Simulation summary

With r2SCAN with HSE06 band edges, we obtain for a B interstitial in calcite-type InBO3 (remark: further charges may be stable) a zero-phonon line (ZPL) for hole capture at q = +1 of 2.37 eV, a Franck-Condon shift dFC for capture of a hole by a center of charge +1 of 1.36 eV, an average phonon energy for hole capture in charge state +1 of 94 meV, a Huang–Rhys factor (lower bound) for hole capture in the +1 charge state of 14.4, a classical hole capture barrier (q = +1) of 0.19 eV and a vertical emission energy for radiative hole capture by the +1 state of 1.02 eV.

With DFT (r2SCAN), we obtain for Ca4RhSn intermetallic (C2/c, no. 15) a ΔEf of -0.5 eV atom⁻¹.

Calculations on Cl on O's site in wolframite-type MgWO4 (P2/c) (site 4g at 0.28 0.39 0.06, in the growth that favours it most) with r2SCAN with HSE06 band edges (remark: further charges may be stable) yield a defect formation energy with EF halfway between the VBM and CBM of 0.81 eV.

Calculations on the calcium gold aluminum silicide CaAu2AlSi (I-4m2, no. 119) with DFT (r2SCAN) yield a modulus of the gold nuclear quadrupole coupling e²Qq/h of 142 MHz and an Au NQR frequency ν_NQR (highest line) of 71.2 MHz.

Calculations on the sodium cerium sulfide Na5Ce3S8 (R-3m, no. 166) with DFT (r2SCAN) yield a mean Bader atomic volume of sodium of 9.5 Å3, a mean Bader atomic volume of cerium of 18.9 Å3 and a mean Bader atomic volume of sulfur of 34.3 Å3.

With DFT (r2SCAN), we obtain for the 193Ir Mössbauer spectrum of Fe2Rh9Ir (P4/mmm) a quadrupolar splitting for Ir of -0.44 mm/s, a principal EFG component Vzz at the Ir site of -2.85 ×10²¹ V/m² and an Ir-site field-gradient asymmetry parameter of 0.00.

With DFT (r2SCAN), we obtain for BaHgIn3 intermetallic (I4mm, no. 107) a modulus of the mercury nuclear quadrupole coupling e²Qq/h of 66.4 MHz and a Hg NQR frequency ν_NQR (highest line) of 33.2 MHz.

Calculations on Cu3GeO2(PO4)2 (P2_1/m, no. 11) (300 K) with DFT (r2SCAN) yield a lattice thermal conductivity (κl) along [100] of 3.2 W m⁻¹ K⁻¹, a κ_lat (b axis) of 2.8 W m⁻¹ K⁻¹ and a lattice thermal conductivity along the c axis of 2.2 W m⁻¹ K⁻¹.

With DFT (r2SCAN), we obtain for the 197Au Mössbauer spectrum of holmium gold oxide Ho3AuO6 (P-1, no. 2) a quadrupolar splitting for Au of 1.38 mm/s, a principal EFG component Vzz at the Au site of 12.3 ×10²¹ V/m² and an Au-site field-gradient asymmetry parameter of 0.57.

Calculations on the strontium nickel nitride SrNiN (P4/mmm, no. 123) with DFT (r2SCAN) yield a stiffness coefficient c11 of 139 GPa, a stiffness coefficient c12 of 55.3 GPa, a stiffness coefficient c13 of 24.0 GPa, a stiffness coefficient c33 of 431 GPa, a stiffness coefficient c44 of 23.1 GPa and a stiffness coefficient c66 of 61.4 GPa.

With hybrid DFT (HSE06), we obtain for Bi on F's site in Ca2BiF (P21/c) a transition level ε(+2/+1) measured from the VBM of 0.12 eV, a transition level ε(+2/+1) measured down from the CBM of 1.44 eV, a transition level ε(+1/0) measured from the VBM of 0.25 eV, a transition level ε(+1/0) measured down from the CBM of 1.31 eV, a transition level ε(0/-1) measured from the VBM of 1.32 eV and a transition level ε(0/-1) measured down from the CBM of 0.24 eV.

Calculations on Tl3PO4 (P6_3, no. 173) with DFT (r2SCAN) yield an upper limit of the energy barrier to polarisation reversal of 40.6 meV/atom, an upper limit on the depth of the polar energy well of 40.6 meV/atom and an excess energy of the non-polar reference phase over the polar crystal of 40.6 meV/atom.